Calculated properties

When an unsupported (011) nanosheet comprising 8 cationic layers of orthorhombic Pca21-Hf<sub>0.5</sub>Zr<sub>0.5</sub>O<sub>2</sub> (polar axis c, Hf and Zr in alternate planes, with 1 × (O replaced by NH) on each face per 37 Å² cell, faces named by its polarization as cut) is calculated with r²SCAN+rVV10 (remark: not checked against measurements; the film left that phase as it relaxed, and what it became depends on the search), the average M–NH distance for NH bridging 3 metal centers on the P− side is 2.27 angstrom, the average Bader charge q<sub>B</sub> of NH bridging 3 cations on the negatively polarised face is -1.20 e, the average bond length of 3-fold coordinated O at the negative polar surface is 2.13 angstrom and the average partial charge (Bader) of O with cation coordination number 3 at the negative polar surface is -1.32 e. When the etch step (*O)Si(OH)3 + H3PO4(g) → *OH + Si(OH)3(OPO(OH)2)(g) (H3PO4 breaking the last Si-O back bond; once the site has reacted with 1 H2O) on α-quartz SiO<sub>2</sub>(0001) slab at a geminal hydroxyl coverage of 9.7 OH/nm² (1.44 nm² cell) is calculated with transition-state theory on RPBE//r²SCAN+rVV10 (remark: r2SCAN+rVV10 missed its lab check on barriers; a barrierless path may exist; a higher saddle may lie on the way; the products lie above the transition state), the log base 10 of the number of barrier crossings per second per open site from the gas at 250 °C and 1 Torr is -22.6, the log base 10 of the number of barrier crossings per second per open site from the gas at 600 °C and 1 Torr is -14.4, the common logarithm of the rate coefficient in s⁻¹ for crossing the barrier from the adsorbed state at 25 °C is -30.8, the common logarithm of the rate coefficient in s⁻¹ for crossing the barrier from the adsorbed state at 250 °C is -13.0 and the common logarithm of the rate coefficient in s⁻¹ for crossing the barrier from the adsorbed state at 600 °C is -3.6. We ran r²SCAN on a Ga atom (bonded to 4 O; 1.95 Å from the defect) at an O vacancy holding one H (charge +1; as H on metal; the missing O was bonded to 2 Ga and 1 Zn; nearest metals Ga at 1.8 Å, Ga at 2.0 Å, Zn at 2.7 Å, Zn at 2.9 Å and Zn at 3.2 Å) in a-InGaZnO<sub>4</sub> model prepared by cooling at 3 K/ps (remark: such values missed their lab check; a learned potential made the glass) and found that its C_Q (e²qQ/h) of ⁷¹Ga is 17.5 MHz and its asymmetry η<sub>Q</sub> of the quadrupole coupling tensor is 0.42. When an O atom (bonded to 3 In and 1 Ga at 1.87 to 2.36 Å) in amorphous In-Ga-Zn oxide (In:Ga:Zn = 2:1:1) (defect-free, quenched sample 7) is calculated with r²SCAN (remark: such values missed their lab check; a learned potential made the glass), the ¹⁷O quadrupole coupling constant (C_Q) is 3.76 MHz and the asymmetry η<sub>Q</sub> of the quadrupole coupling tensor is 0.44. We ran ωB97X-D3(BJ) on gaseous SnMe(NMe2)3⁺ (doublet, cation of: tris(dimethylamido)(methyl)tin) and found that its lowest Hirshfeld group spin population among the N(CH3)2 ligands is 0.00 and its max Hirshfeld ρ<sub>spin</sub> (one NMe2 ligand) is 0.95. We ran B3LYP-D4/C-PCM on the second transition state in the aqueous cleavage of the Si-N bond of Si(OH)3-NH2 (a cluster model of silicon nitride) by HF with HCl (3 further explicit waters, etchant at 1 mol/L, its parts already together, associative path; at this point: Si-N breaks) and found that its interatomic distance r(Si-N) for the bond to the departing group is 2.933 angstrom and its imaginary frequency (absolute value) is 80 1/cm. When the Σ75 (7-51)[11-2] symmetric tilt grain boundary in rock-salt TiN is calculated with r²SCAN, the distance from the centre of the largest interstitial void to the nearest atomic nucleus is 2.10 angstrom. When an additional O atom in a-Ru<sub>70</sub>Ta<sub>30</sub> (mean over cells, at the highest saddle of the easiest endless path) is calculated with r²SCAN (remark: a learned potential made the glass), the distance from O to the nearest host atom is 1.98 Å and the coordination number of O is 4.